Formula, Space group, System, Functional, Remark, Mean electron mass [m_e], experimental value
B2NP, No. 31, -, DFT-HSE06, doubtful, 0.65, -
CdCa2PSb, No. 36, "+1% [100] uniaxial strain, lateral dimensions fixed", DFT-r2SCAN, doubtful, 0.20, -
ordered Ag2Si0.5Ge0.5S3, No. 8, -, MS1, -, 0.23, -
PbH3BrClF, Pnma, on the lattice of SnH3BrClF, vdW-DF-cx, -, 1.94, -
C10H6Te2, No. 2, ε_biax = -1.2% in the (001) plane, r2SCAN+D4+SOC, -, 1.78, -
LuY2La3O9, No. 156, ε_biax = -0.75% in the (10-10) plane, DFT-PBEsol, doubtful, 2.00, -
Sn2ZrS4Se2, No. 8, -, DFT (LDA), -, 0.75, -
RhSrBaH5, No. 44, +2.4% uniaxial strain parallel to [100], DFT-HSE06, -, 0.64, -
ordered Ba0.25Sr0.75TiO3, No. 38, -, DFT-PBEsol, -, 0.57, -
C4H20Al4Cl2P2O6, No. 2, -, HSE06+D3, -, 1.49, -
TeAsBr, No. 156, constrained to the TeAsI lattice, r2SCAN+D3(BJ), doubtful: two programs disagree under rev-vdW-DF2, 0.24, -
fcc Kr, No. 225, -, r2SCAN+D3(BJ), -, 0.47, "electron mass 0.5 m_e (solid, from Wannier series of methyl iodide impurity, impurity absorption spectra)"
Li2ZnBr2I2, P1, "+2% uniaxial strain along [010], other dimensions held", DFT-PBEsol, -, 0.37, -
ordered Ga0.5Al0.5N, No. 8, ε_biax = -0.8% in the (001) plane, DFT-r2SCAN, -, 0.26, -
Bi2Ca2SrBaO, No. 107, -, AK13, -, 0.29, -
CsH, Pm-3m, -, DFT (LDA), -, 0.35, -
As2SeOBr2, No. 6, -, r2SCAN+rVV10, -, 0.46, -
ordered Ga0.6Al0.4As, No. 119, "+3% [100] uniaxial strain, lateral dimensions fixed", TPSS, -, 0.05, -
Si8H19AlCl2N2, No. 4, -, HSE06+D3, doubtful, 2.77, -
SrO2, No. 15, sheared by +0.75% between the [010] and [001] axes, GLLB-SC, doubtful: the differences between the cells may be largely numerical noise or rounding, 1.33, -
BiAsS3, No. 160, -, rVV10, -, 0.29, -
ordered In0.75Ga0.25Se0.75S0.25, No. 8, -, DFT-r2SCAN, -, 0.15, -
ordered Ga2.5Al0.5BN4, No. 156, P = 12 GPa, DFT-HSE06, -, 0.37, -
Sr3Ge2O7, No. 139, -3% uniaxial strain parallel to [110], DFT-PBEsol, -, 0.36, -
Al2Mg2S3Te2, No. 164, -, rev-vdW-DF2, -, 0.34, -
NiLaLiSi, No. 216, -, DFT-PBEsol, -, 0.66, -
C7H4I2Se, P21/m, on the lattice of C7H4Br2Se, r2SCAN+D3(BJ)-ATM, doubtful, 1.58, -
Ge3Sn2SiN8, Pm, -, DFT-r2SCAN, -, 0.24, -
InPO4, No. 180, -, DFT-PBEsol, -, 0.48, -
Sn2LaNaO6, No. 123, -, DFT-r2SCAN, -, 0.25, -
1T-Sc2CCl2, No. 164, -, rev-vdW-DF2, -, 0.52, -
C5H4N2O3Se2, No. 2, -, r2SCAN+D3(BJ), -, 2.54, -